First-principles data

Li$_{2}$ZrN$_{2}$ (P-3m1, no. 164); HSE06; calculated least direct gap 3.59 eV; density 4.42 g/cm³; energy above competing phases -115 meV/atom
GaSiS (R-3m); HSE06; calculated least direct gap 1.85 eV; density 3.12 g/cm³; energy above competing phases 24 meV/atom